Relaxed structures from a DFT study of interstitial Cl in a stack of monoclinic HfO2(001) between Ti3AlC(001) electrodes

They can include metastable forms and reference structures, such as a clean host or a free molecule. Learned potentials proposed many of the starting structures, and made any amorphous part.

A periodic cell (Al24C16ClHf60O120Ti56, net moment 0.1 μB), relaxed in r2SCAN:
277
Lattice="11.465 0 0 0.1213 11.555 0 -0.1703 -0.0264 27.0617" pbc="T T T"
Al 5.26 0.04 0
Ti 2.593 6.084 0.034
Al 8.374 8.843 0.004
Al 10.999 0.044 0.051
Al 8.284 3.095 0.217
Al 5.435 5.798 0.203
Al 2.539 8.818 0.171
Ti 1.079 1.6 1.823
Ti 3.906 1.575 1.846
Ti 6.861 10.233 1.81
Ti 1.097 4.442 1.875
Ti 9.73 7.314 1.914
C 2.455 0.13 1.964
C 8.201 0.115 2.007
Ti 6.75 1.535 2.003
C 11.103 3.003 2.046
Ti 3.909 4.403 2.01
Ti 6.911 7.383 1.963
C 5.425 8.772 1.968
C 11.168 8.778 2.002
Ti 4.027 10.243 2.003
Ti 9.705 10.193 1.961
Ti 9.671 1.542 2.052
C 5.369 3.005 2.076
Ti 9.725 4.482 2.119
C 2.535 5.888 2.098
C 8.278 5.894 2.055
Ti 1.083 7.3 2.058
Ti 4.011 7.304 2.13
Ti 1.114 10.256 2.058
Ti 6.816 4.467 2.215
Ti 8.102 0.02 4.077
Al 5.322 0.123 4.088
Al 11.068 0.137 4.078
Ti 2.522 0.248 4.079
Al 2.499 2.993 4.119
Al 8.235 2.994 4.135
Ti 11.232 3.062 4.142
Al 5.403 5.887 4.146
Al 11.14 5.883 4.148
Ti 11.064 8.711 4.101
Al 2.576 8.787 4.089
Al 8.294 8.771 4.09
Ti 5.537 8.868 4.071
Ti 5.253 2.919 4.159
Ti 2.463 5.748 4.168
Ti 8.338 5.984 4.184
Ti 1.131 10.242 6.036
C 8.199 0.103 6.141
Ti 9.637 1.558 6.07
Ti 4.008 7.315 6.086
C 5.431 8.785 6.147
C 2.464 0.115 6.202
C 11.092 3.009 6.249
Ti 6.815 4.451 6.164
Ti 1.098 7.311 6.172
Ti 6.906 7.378 6.24
C 11.175 8.781 6.223
Ti 9.674 10.145 6.156
Ti 4.068 10.296 6.173
Ti 6.719 1.495 6.254
Ti 1.115 1.627 6.277
C 5.376 2.999 6.258
Ti 3.889 4.397 6.289
Ti 9.724 4.485 6.264
C 2.532 5.89 6.277
C 8.265 5.891 6.348
Ti 3.919 1.555 6.393
Ti 9.763 7.288 6.367
Ti 6.836 10.258 6.359
Ti 1.054 4.481 6.538
Al 10.956 0.073 7.87
Al 2.647 8.82 7.888
Al 8.25 2.944 8.019
Al 5.397 5.886 8.1
Al 8.337 8.788 8.087
Ti 8.258 0.255 8.241
Ti 5.385 8.61 8.239
Al 2.558 3.022 8.317
Ti 5.314 3.212 8.344
Ti 2.295 11.465 8.301
Al 5.285 0.107 8.359
Ti 11.062 2.69 8.384
Al 11.122 6.08 8.404
Ti 2.614 6.262 8.39
Ti 11.445 8.964 8.357
Ti 8.292 5.499 8.525
O 2.458 0.897 9.948
O 3.579 3.296 9.908
O 8.002 1.264 10.029
O 10.135 5.678 9.987
O 1.063 10.275 10.001
O 5.866 8.391 10.11
Cl 9.748 9.255 10.18
O 0.188 2.264 10.325
O 5.299 11.517 10.334
O 2.723 6.709 10.422
O 7.51 4.897 10.515
Hf 1.854 8.551 10.821
Hf 6.396 6.521 10.878
Hf 4.031 1.6 10.999
Hf 10.994 4.017 10.961
Hf 7.737 3.008 11.137
Hf 8.663 11.269 11.097
Hf 0.881 0.441 11.209
Hf 3.249 4.968 11.236
Hf 10.2 7.198 11.377
Hf 5.441 9.804 11.419
O 5.8 2.586 11.493
O 8.143 7.242 11.626
O 10.334 0.194 11.688
O 1.262 4.699 11.665
O 3.499 9.43 11.67
O 5.117 5.41 12.123
O 9.614 3.119 12.183
O 0.617 7.634 12.246
O 7.397 10.091 12.256
O 2.768 0.719 12.404
O 3.529 3.163 12.555
O 10.465 5.531 12.627
O 5.848 7.882 12.626
O 1.241 10.199 12.62
O 8.048 1.019 12.666
O 0.497 1.595 13.057
O 7.384 3.876 13.1
O 2.893 6.039 13.139
O 9.778 8.465 13.108
O 5.126 10.805 13.226
Hf 9.987 1.239 13.517
Hf 5.41 3.541 13.464
Hf 0.905 5.814 13.544
Hf 7.76 8.169 13.498
Hf 3.089 10.451 13.57
Hf 9.108 4.54 13.924
Hf 4.572 6.849 13.924
Hf 0.011 9.163 13.929
Hf 2.225 2.199 13.955
Hf 6.91 11.503 13.977
O 5.8 1.724 14.256
O 1.286 3.995 14.308
O 8.201 6.355 14.284
O 3.578 8.603 14.285
O 10.528 10.97 14.305
O 10.024 2.863 14.862
O 5.471 5.148 14.851
O 0.921 7.454 14.898
O 7.813 9.784 14.891
O 3.112 0.512 14.97
O 8.479 0.8 15.196
O 3.902 3.113 15.171
O 10.831 5.413 15.197
O 6.267 7.73 15.197
O 1.688 10.022 15.225
O 1.175 1.91 15.785
O 8.1 4.255 15.751
O 3.583 6.563 15.809
O 10.441 8.859 15.775
O 5.932 11.218 15.833
Hf 4.786 1.428 16.144
Hf 0.245 3.728 16.145
Hf 7.152 6.05 16.139
Hf 9.49 10.659 16.142
Hf 2.596 8.332 16.164
Hf 8.547 2.43 16.543
Hf 1.651 0.099 16.6
Hf 3.987 4.72 16.554
Hf 10.896 7.042 16.562
Hf 6.332 9.354 16.569
O 6.531 2.175 16.889
O 1.977 4.473 16.901
O 4.319 9.107 16.904
O 11.225 11.353 16.938
O 8.885 6.728 16.954
O 10.432 2.702 17.485
O 5.886 5.022 17.517
O 1.325 7.313 17.53
O 8.231 9.635 17.532
O 3.554 0.39 17.559
O 8.828 0.552 17.783
O 4.26 2.848 17.775
O 11.183 5.171 17.812
O 6.62 7.483 17.807
O 2.066 9.777 17.852
O 1.277 1.093 18.427
O 8.173 3.472 18.37
O 3.63 5.681 18.445
O 10.526 8.074 18.397
O 5.961 10.318 18.434
Hf 6.166 3.15 18.738
Hf 10.723 0.826 18.752
Hf 1.616 5.441 18.773
Hf 8.514 7.775 18.788
Hf 3.958 10.067 18.797
Hf 3.02 1.809 19.194
Hf 9.894 4.172 19.17
Hf 5.36 6.462 19.198
Hf 0.784 8.748 19.211
Hf 7.697 11.075 19.184
O 6.631 1.329 19.523
O 2.01 3.574 19.506
O 4.354 8.223 19.541
O 11.356 10.576 19.608
O 9.053 6.015 19.67
O 10.778 2.49 20.05
O 1.683 7.071 20.138
O 3.909 0.127 20.157
O 6.286 4.766 20.167
O 8.592 9.397 20.164
O 4.698 2.733 20.348
O 9.262 0.401 20.371
O 7.029 7.346 20.417
O 0.148 5.021 20.453
O 2.473 9.636 20.544
O 8.806 3.846 20.961
O 11.167 8.415 21.026
O 6.661 10.8 21.016
O 1.981 1.48 21.085
O 4.378 6.171 21.065
Hf 5.543 1.004 21.34
Hf 1.013 3.3 21.347
Hf 7.93 5.65 21.445
Hf 3.412 7.939 21.442
Hf 10.301 10.281 21.407
Hf 9.249 2.04 21.726
Hf 4.863 4.319 21.798
Hf 0.244 6.635 21.828
Hf 7.115 8.988 21.835
Hf 2.478 11.218 21.927
O 2.81 3.952 22.113
O 7.289 1.638 22.22
O 5.101 8.734 22.205
O 0.521 10.898 22.375
O 11.144 2.276 22.518
O 9.74 5.963 22.5
O 2.115 6.855 22.672
O 4.252 0.03 22.785
O 6.69 4.631 22.834
O 9.077 9.219 22.766
O 9.568 0.224 22.944
O 5.038 2.451 22.889
O 7.435 7.19 22.972
O 0.547 4.723 23.133
O 2.853 9.338 23.289
O 8.865 3.135 23.576
O 11.333 7.754 23.617
O 4.441 5.303 23.669
O 6.789 10.069 23.675
O 1.945 0.703 23.872
Hf 2.49 4.876 23.928
Hf -0.059 0.844 23.977
Hf 6.978 2.54 24.084
Hf 9.324 7.369 24.06
Hf 4.807 9.787 24.111
Hf 3.776 1.584 24.319
Hf 10.312 4.293 24.282
Hf 6.141 6.171 24.428
Hf 8.652 10.667 24.375
Hf 1.622 8.148 24.502
O 5.33 7.972 24.861
O 7.618 0.81 24.951
O 2.648 3.198 25.015
O 8.181 5.952 25.005
O 11.135 2.595 25.058
O 2.246 6.395 25.172
O 5.353 2.375 25.302
O 10.571 11.23 25.314
O 9.051 8.855 25.413
O 4.296 11.453 25.408
Al 2.402 3.037 26.941
Al 10.888 5.82 26.94
Ti 5.16 8.491 26.891
Ti 2.515 11.438 26.927
Ti 7.907 0.377 26.975
Ti 10.866 3.025 26.96
Ti 7.986 5.681 26.968
Ti 11.032 8.736 26.965
Ti 5.45 3.102 27.052
